DFT results

HSEsol run on BaPdHgIn intermetallic in R3m (remark: without LO-TO splitting) finished: highest optical phonon frequency at Γ = 144 cm-1
LDA run on rock-salt ZrC in Fm-3m, -1.5% biaxial strain in the (110) plane (remark: without LO-TO splitting) finished: highest optical phonon frequency at Γ = 500 cm-1 [experiment: unstrained ZrC (Fm-3m): zone-centre TO phonon = 13 THz (zone-centre optical mode, TO and LO not distinguished)]
PBEsol run on SnCdSeTe in Pm, on the lattice of SnGeSeTe (remark: without LO-TO splitting) finished: highest optical phonon frequency at Γ = 124 cm-1
LDA run on Li3Sn in Fm-3m, at 3 GPa (remark: without LO-TO splitting) finished: highest optical phonon frequency at Γ = 411 cm-1
PBEsol run on Al2GeSi in Cm (remark: without LO-TO splitting) finished: highest optical phonon frequency at Γ = 306 cm-1
r²SCAN run on magnesium cadmium selenide MgCd4Se5 in I-4 (remark: without LO-TO splitting) finished: highest optical phonon frequency at Γ = 275 cm-1
PBEsol run on manganese iron silicide Mn2FeSi in Pmmm (remark: doubtful; without LO-TO splitting) finished: highest optical phonon frequency at Γ = 397 cm-1
BEEF-vdW run on HfNbMn2 intermetallic in P4/mmm (remark: without LO-TO splitting) finished: highest optical phonon frequency at Γ = 267 cm-1
rev-vdW-DF2 run on AlBN2 in Pm, +2% uniaxial strain along [100] (remark: without LO-TO splitting) finished: highest optical phonon frequency at Γ = 1386 cm-1
rVV10 run on zirconium titanium telluride ZrTiTe4 in P2/m (remark: without LO-TO splitting) finished: highest optical phonon frequency at Γ = 230 cm-1
PBEsol run on barium beryllium nitride Ba2BeN2 in I4/mmm, -0.75% uniaxial strain along [100] (remark: without LO-TO splitting) finished: highest optical phonon frequency at Γ = 1181 cm-1
PBEsol run on GdSeF in P4/nmm, on the lattice of GdSF (remark: without LO-TO splitting) finished: highest optical phonon frequency at Γ = 347 cm-1
PBEsol run on MnCu4In in F-43m, +3% uniaxial strain along [110] (remark: without LO-TO splitting) finished: highest optical phonon frequency at Γ = 340 cm-1
PET-MAD-S 1.6 (machine-learned potential) run on cristobalite-type BAsO4, +2.4% biaxial strain in the (110) plane (remark: without LO-TO splitting) finished: highest optical phonon frequency at Γ = 964 cm-1
BEEF-vdW run on Ta2MoAu intermetallic in Fm-3m (remark: without LO-TO splitting) finished: highest optical phonon frequency at Γ = 194 cm-1
HSE06 run on lanthanum nickel gallium carbide La2NiGaC in P4/mmm (remark: without LO-TO splitting) finished: highest optical phonon frequency at Γ = 778 cm-1
rVV10 run on HfPt4Se9Te in P3m1, +1.6% biaxial strain in the (0001) plane (remark: without LO-TO splitting) finished: highest optical phonon frequency at Γ = 209 cm-1
PET-MAD-S 1.6 (machine-learned potential) run on Sr3SbBr3 in Pm-3m (remark: without LO-TO splitting) finished: highest optical phonon frequency at Γ = 165 cm-1
CHGNet 0.3.0+D3(BJ) (machine-learned potential) run on AlCl3 in R-3, at 6 GPa (remark: without LO-TO splitting) finished: highest optical phonon frequency at Γ = 427 cm-1
HSE06 run on MoPt2-type WPt2, +2% biaxial strain in the (001) plane (remark: without LO-TO splitting) finished: highest optical phonon frequency at Γ = 194 cm-1
SevenNet-0 (machine-learned potential) run on ZrPtNiCu intermetallic in Pmmm (remark: without LO-TO splitting) finished: highest optical phonon frequency at Γ = 188 cm-1
r²SCAN run on tin silicide SnSi3 in R-3m, +3% biaxial strain in the (0001) plane, other dimensions held (remark: without LO-TO splitting) finished: highest optical phonon frequency at Γ = 473 cm-1
PBEsol run on Nb5Cr intermetallic in Cmmm (remark: without LO-TO splitting) finished: highest optical phonon frequency at Γ = 246 cm-1
r²SCAN run on Ra2ZnSeO6 in Fm-3m (remark: without LO-TO splitting) finished: highest optical phonon frequency at Γ = 586 cm-1
MACE-MPA-0 (machine-learned potential) run on Nb2Ni intermetallic in I4/mcm, +2.4% biaxial strain in the (100) plane, other dimensions held (remark: without LO-TO splitting) finished: highest optical phonon frequency at Γ = 214 cm-1
r²SCAN run on ferruccite (NaBF4), at 4.5 GPa (remark: without LO-TO splitting) finished: highest optical phonon frequency at Γ = 1131 cm-1
r²SCAN run on Zr2Ni2Sn in Cmmm (remark: without LO-TO splitting) finished: highest optical phonon frequency at Γ = 251 cm-1
PET-OMAD-S (machine-learned potential) run on In4AlP2Sb3 in R3m (remark: without LO-TO splitting) finished: highest optical phonon frequency at Γ = 411 cm-1
PBEsol run on VNi6Bi intermetallic in P4/mmm, -3% biaxial strain in the (001) plane, other dimensions held (remark: without LO-TO splitting) finished: highest optical phonon frequency at Γ = 317 cm-1
PBEsol run on Nb5C2N3 in P-6m2 (remark: without LO-TO splitting) finished: highest optical phonon frequency at Γ = 679 cm-1
r²SCAN run on TaPt2Al intermetallic in P4/mmm (remark: without LO-TO splitting) finished: highest optical phonon frequency at Γ = 311 cm-1
r²SCAN run on strontium lanthanum iridium phosphide SrLaIr2P2 in P-3m1 (remark: without LO-TO splitting) finished: highest optical phonon frequency at Γ = 330 cm-1